Simulation summary

Compound & System & Theory & Remark & log10 of the uptake rate ratio of Ru(0001) to SiO$_{2}$ at 250 °C & log10 of the uptake rate ratio of Ru(0001) to SiO$_{2}$ at 350 °C \\
\hline
bare Ru(0001) versus amorphous SiO2 with 4.1 OH per nm² & initial uptake of bis(ethylcyclopentadienyl)ruthenium after the inhibitor 1,3-dimethylimidazol-2-ylidene (100 Pa; a full layer wherever it stays), precursor at 10 Pa & transition-state theory on optB88-vdW//r2SCAN+rVV10 (no better than guessing on published processes) & r2SCAN+rVV10 missed its lab check on sticking probabilities; first steps on ideal surfaces, not a film's selectivity; one patch of a glass that a learned potential made; the slab has a lower form; this approach missed its lab check on selectivity; uptake on Ru(0001) is rough; uptake on SiO2 is rough & -8.2 & -7.3 \\